Computed values

- 4H-SiC crystal grown at 1600 °C (anion share 0.7) with Al incorporated at 10^20.7 cm⁻³: r²SCAN log₁₀(p/cm⁻³) 20.70, supersaturation (μ − μ_sat) 0.578 eV